When C trapped at a vacancy of Al in Ru2Al3 in I4/mmm (the lowest of the inequivalent Al sites) is calculated with r2SCAN+rVV10 on rescaled r2SCAN geometries (remark: not checked against measurements), the log10 of the vacancy-to-host-atom ratio at which half of the carbon is trapped at 100 °C is -32.1, the log10 of the vacancy-to-host-atom ratio at which half of the carbon is trapped at 400 °C is -18.0 and the log10 of the vacancy-to-host-atom ratio at which half of the carbon is trapped at 800 °C is -11.5.